[rMS-RPBEl] A15 Ta3Au, vanadium atom occupying a gold lattice site, on 1 of 8 sublattice sites (remark: doubtful: it includes the strain energy of another functional's geometry): ΔE_sub = -0.5 eV